{"compound": "amorphous 2:1:2 indium-gallium-zinc oxide", "system": "metal with a share of the trapped electrons at an O vacancy holding one H (charge -1; with two electrons trapped on metals)", "method": "r2SCAN ΔSCF", "remark": "not checked against measurements; a learned potential made the glass; some sites may ionize in a larger cell; some sites aren't minima in HSE06; some sites include a lasting rearrangement of the glass; most sites are probably less stable than at charge +1", "scatter (1σ) of the core-level In 3d binding-energy shift (over 10 sites where that is In) [eV]": 0.22}
{"compound": "0.5 ML O(3-fold hollow)/Mo(110)-(2×1)", "system": "C atom (in CHO2; bonded to H and 2 O) of reacted HCOOH (split into CHO2 (on Mo) and H (on O)), coverage 0.89 per nm²", "method": "r2SCAN ΔSCF on r2SCAN+rVV10 geometries", "remark": "not checked against measurements; other products may be lower", "core-level C 1s binding-energy shift (relative to C bonded to H and 2 O in gaseous HCOOH, after adding the adsorbate-free surface's work function) [eV]": -3.58, "initial-state part of the C 1s shift (relative to C bonded to H and 2 O in gaseous HCOOH, after adding the adsorbate-free surface's work function) [eV]": 1.33, "final-state (screening) part of the C 1s shift (relative to C bonded to H and 2 O in gaseous HCOOH, after adding the adsorbate-free surface's work function) [eV]": -4.91}
{"compound": "an isolated pair of neutral Be and Tc atoms", "system": "lowest electronic state found, relative to the separate atoms", "method": "scalar-relativistic CCSD(T)", "remark": "not checked against measurements", "interaction energy (0.8 Å apart) [eV]": 81.72, "interaction energy (0.9 Å apart) [eV]": 49.80, "interaction energy (1 Å apart) [eV]": 30.71, "interaction energy (1.1 Å apart) [eV]": 19.24, "interaction energy (1.2 Å apart) [eV]": 11.90, "interaction energy (1.3 Å apart) [eV]": 7.382}
{"compound": "gas-phase dissociation pyridine⁺ → C5H4N⁺ (SMILES [c]1ccncc1) + H", "method": "ωB97M-V//ωB97X-D3(BJ)", "remark": "not checked against measurements", "dissociation energy at 0 K [eV]": 4.08}